First-principles data

Ru(tmm)(CO)3 adsorbed on Ru(0001) precovered with 3.1 tmm per nm², 1.59 nm² cell, tmm: trimethylenemethane
functional: r2SCAN+rVV10//rev-vdW-DF2
remark: a rough estimate, and no saddle; the path's top lies elsewhere
penetration barrier through the adlayer, relative to the gas-phase molecule: 0.47 eV

Al(CH3)3 adsorbed on the Cl-precovered Al-terminated θ-CuAl2(001) surface (8.2 Cl atoms/nm²), surface cell area 1.46 nm²
functional: optB88-vdW//rev-vdW-DF2
remark: a rough estimate, and no saddle; the path's top lies elsewhere
penetration barrier through the adlayer, relative to the gas-phase molecule: 0.23 eV